Simulation summary

(0001) hexagonal LaH3O3 surface, 5.7 Å slab by PET-OMat-S (machine-learned potential) => surface energy γ 0.53 J/m²
(11-20) rhombohedral Ru2RhCoAl4 surface (#160), 6.2 Å slab by DFT-PBEsol => surface energy γ 2.51 J/m²
AgCuAl (P21/m), (100) surface, 8.2 Å film by WC (remark: doubtful: it includes the strain energy of another functional's geometry) => surface energy γ 1.40 J/m²
(110) cubic MgPtAs surface (#216), 10.7 Å slab by PET-OMat-S (machine-learned potential) => surface energy γ 0.80 J/m²
(100) tetragonal Ni4Zn3Ge surface (#139), 7.7 Å slab by MACE-MPA-0 (machine-learned potential) => surface energy γ 1.30 J/m²
(110) monoclinic Au3Sn2Bi2 surface (#12), 8.1 Å slab by hybrid DFT (HSE06) (remark: doubtful: it includes the strain energy of another functional's geometry) => surface energy γ 0.41 J/m²
(100) tetragonal Sc2ZrIn surface (#139), 8.8 Å slab by DFT (LDA) (remark: doubtful: it includes the strain energy of another functional's geometry) => surface energy γ 1.58 J/m²
(110) cubic Rb2MgCdF6 surface (#225), 9.0 Å slab by HSE12s (remark: doubtful: it includes the strain energy of another functional's geometry) => surface energy γ 0.82 J/m²
(110) tetragonal Mg3AgCu2 surface (#123), 8.8 Å slab by DFT (LDA) (remark: doubtful: it includes the strain energy of another functional's geometry) => surface energy γ 1.08 J/m²
(11-20) rhombohedral Ag2Cu7 surface (#148), 9.1 Å slab by r²SCAN-L (remark: doubtful: it includes the strain energy of another functional's geometry) => surface energy γ 1.23 J/m²
(311) cubic Cu2O surface (#224), 3.8 Å slab by vdW-DF2 (remark: doubtful: it includes the strain energy of another functional's geometry) => surface energy γ 1.01 J/m²
(100) tetragonal HfCoSi surface (#129), 7.4 Å slab by DFT-PBEsol => surface energy γ 2.67 J/m²
(100) tetragonal TaWAu surface (#129), 6.6 Å slab by PET-OMAD-S (machine-learned potential) => surface energy γ 2.77 J/m²
(110) monoclinic Pd5Ag2 surface (#15), 9.0 Å slab by r²SCAN+rVV10 => surface energy γ 1.89 J/m²
(101) tetragonal Ti5Fe4Ga surface (#123), 5.7 Å slab by hybrid DFT (HSE06) (remark: doubtful: it includes the strain energy of another functional's geometry) => surface energy γ 2.86 J/m²
Sc2Rh3Ga (P-3m1), (10-10) surface, 3.8 Å film by DFT-PBEsol => surface energy γ 2.05 J/m²